Simulation summary

compound & symmetry & functional & DOS near EF (about ±0.2 eV) [states/eV per atom] & average vF [10⁵ m/s] \\
\hline
rock-salt YSe & Fm-3m & DFT (PBE) & 0.509 & 8.343 \\